Simulation summary

Compound	Case	Theory	Remark	Electronic reaction energy [eV]	Reaction free energy with each gas at 1 bar (200 °C) [eV]	Reaction free energy with each gas at 1 bar (300 °C) [eV]	Reaction free energy with each gas at 1 bar (400 °C) [eV]
reaction Co(EtCp)2(g) + 2 SiCl4(g) + 9 H2(g) → CoSi2(s) + 7 C2H4(g) + 8 HCl(g)	-	RPBE//rev-vdW-DF2	this method missed its lab check, putting depositions too far uphill	4.66	1.95	1.28	0.64
reaction Ir(hfac)(CO)2(g) + 1/4 CH3OH(g) → Ir(s) + Hhfac(g) + 9/4 CO(g)	Hhfac: hexafluoroacetylacetone (enol), hfac: hexafluoroacetylacetonate	rev-vdW-DF2	this method missed its lab check, putting depositions too far uphill	1.48	-0.14	-0.44	-0.74